{"formula": "C18H11BF2N2O2", "sg": "P21", "xc": "r2SCAN+rVV10", "effective mass of electrons at an angle of 4° to [101] [m_e]": 4.8, "electron effective mass along [010] [m_e]": 18}